Simulation summary

trigonal Hf2Pt2S3Se5 (space group P3m1, trigonal), Ta_Hf defect (site 2 of 2), 1 out of 8 by r2SCAN+D3(BJ) -> theoretical gap between filled and empty levels 0.000 eV
orthorhombic indium gallium arsenide In2GaAs3 (space group Cmc21, orthorhombic), (100) facet, 4.1 Å thick film by rMS-RPBEl (remark: doubtful: it includes the strain energy of another functional's geometry) -> surface energy 0.3 J/m²
orthorhombic InAlAsSb (space group Pmmn, orthorhombic), (100) facet, 17.5 Å thick film by DFT-PBEsol (remark: doubtful) -> density of states within about 0.2 eV of the Fermi level 0.362 states/eV per atom
Li2MgI4 (space group Cmmm), neutral I-on-Mg antisite, 42-atom cell, from the pure elements by DFT-HSE06 (remark: doubtful: it includes the strain energy of another functional's geometry) -> formation energy 5.6 eV
cubic CrRh3 intermetallic (space group Pm-3m, cubic) by AM05 -> density of states within about 0.4 eV of the Fermi level 0.977 states/eV per atom, spin polarisation near the Fermi level 35.06 %, largest spin moment on one atom 1.633 μB
cubic rubidium lithium cadmium fluoride Rb2LiCdF6 (space group Fm-3m, cubic), K_Li defect, 1 out of 4 by DFT-PBEsol -> substitution energy 1.3 eV
Cd5HgSSe5 (space group R3), neutral Se vacancy (site 3 of 3), 24-atom cell by DFT-r2SCAN -> mean outward shift of the defect site's first shell of neighbours -0.278 Å, largest shift of a host atom 1.357 Å
Sr2Pt2InSn3 (space group Cm), (010) surface, 4.4 Å film by DFT-r2SCAN (remark: doubtful) -> density of states within about 0.2 eV of the Fermi level 0.515 states/eV per atom
Ca2Au2PSb (space group P3m1) by vdW-DF-C09 (remark: doubtful) -> density of states within about 0.4 eV of the Fermi level 0.258 states/eV per atom
rocksalt InAs (space group Fm-3m, cubic), (110) facet, 8.0 Å thick film by vdW-DF-cx -> density of states within about 0.2 eV of the Fermi level 0.421 states/eV per atom
cubic RaPo (space group Fm-3m, cubic), (001) facet, 14.6 Å thick film by DFT-PBEsol -> electron affinity 2.6 eV
CeMnSi (space group P4/nmm), neutral Mn-on-Si antisite, 24-atom cell by DFT-PBEsol -> mean outward shift of the defect site's first shell of neighbours -0.099 Å, largest shift of a host atom 0.127 Å
monoclinic Cu2HfS2Se (space group C2/m, monoclinic) by DFT-r2SCAN -> formation energy -1.0 eV per atom
hexagonal Ca3Sn intermetallic (space group P63/mmc, hexagonal), (10-10) facet, 12.3 Å thick film by r2SCAN+SOC -> surface energy 0.7 J/m²
Ag2HgI4 (space group P-42m), Al substituting for Hg, 1 in 4 by vdW-DF2 (remark: doubtful: it includes the strain energy of another functional's geometry) -> substitution energy -1.5 eV
cubic CaMgAgGa intermetallic (space group F-43m, cubic), (110) facet, 9.8 Å thick film by DFT-HSE06 -> theoretical band gap 0.0 eV
tetragonal Y3Te2Se (space group I4/mmm, tetragonal), (110) facet, 11.8 Å thick film by DFT-r2SCAN -> mean distance to the nearest neighbour 2.910 Å, distance between the film's outermost nuclei 9.893 Å, shortest distance between two atoms 2.816 Å
Mg2Cd2Se3Te (space group R3m), (11-20) surface, 10.8 Å film by BEEF-vdW -> ionization energy 5.7 eV
Zn2In3 intermetallic, (100) surface slab, thickness ~11 Å, Mg replacing the outermost In atoms by DFT (LDA) -> work function 4.0 eV
cubic VZn7 intermetallic (space group Fm-3m, cubic), Hf_V defect, 1 out of 4 by PBEsol+DMFT -> largest lasting moment of a d shell in the paramagnet 1.666 μB, largest instantaneous moment of a d shell 2.547 μB
cubic SrGeF6 (space group Fm-3m, cubic) by DFT-PBEsol -> bulk modulus 54 GPa
y-Y2Si2O7, Nb_Si defect (site 2 of 2), 1 out of 8 by AM05 -> net spin moment of the cell 1 μB, largest spin moment on one atom 0.599 μB
rhombohedral Ru5Co2 intermetallic (space group R-3m, rhombohedral), (11-20) facet, 4.0 Å thick film by DFT-PBEsol -> surface energy 3.0 J/m²
orthorhombic P4N6O (space group Pnnm, orthorhombic), (010) facet, 3.4 Å thick film by HISS -> theoretical band gap 2.7 eV
monoclinic gallium aluminum chloride GaAlCl4 (space group P21/c, monoclinic) by SCAN+rVV10 (remark: doubtful: it includes the strain energy of another functional's geometry) -> formation energy -1.5 eV per atom
tetragonal calcium tin selenide CaSnSe2 (space group P4/mmm, tetragonal) by MS2 -> volume 26 Å³ per atom
tetragonal LaYIn6 intermetallic (space group P4/mmm, tetragonal), K_La defect, 1 out of 4 by DFT-HSE06 -> substitution energy 2.7 eV
tetragonal yttrium palladium germanide Y2PdGe2 (space group P4/mbm, tetragonal), neutral Pd_Y defect, 30-atom host supercell by HSEsol -> density of states within about 0.4 eV of the Fermi level 0.432 states/eV per atom
Ba2FeNbO6 (space group P4/mmm), Ti substituting for Nb, 1 in 4 by PBEsol+DMFT (remark: not the ground state) -> largest lasting moment of a d shell in the paramagnet 4.430 μB, largest instantaneous moment of a d shell 4.495 μB
monoclinic titanium vanadium oxide Ti4VO8 (space group C2/m, monoclinic), neutral Va_Ti defect (site 1 of 3), 26-atom host supercell by DFT-PBEsol -> density of states within about 0.4 eV of the Fermi level 0.415 states/eV per atom, spin polarisation near the Fermi level 46.23 %, largest spin moment on one atom 1.063 μB
Sc5In2AlN8 (space group C222), O substituting for N (next to 1 Al, 1 In and 4 Sc), 1 in 16 by r2SCAN+rVV10 -> substitution energy -2.3 eV
monoclinic barium vanadium oxide BaV3O8 (space group P21/m, monoclinic) by r2SCAN+rVV10 -> largest spin moment on one atom 0.701 μB